One impact of a neutral 15 eV Ar atom on Si0.5Ge0.5(100)-(2×1), with one Cl on each dimer atom (incident along the normal, aimed at a point 0.1 Å from the highest atom, which is Cl, on a line that passes 0.10 Å from Cl 2.0 Å above the top and 0.75 Å from Ge at the top, slab at 0 K, depths below the host's highest atom, negative above it) was studied in r2SCAN molecular dynamics (remark: one trajectory, not a mean), where its projectile d_NN (t = 81 fs) equals 3.81 angstrom.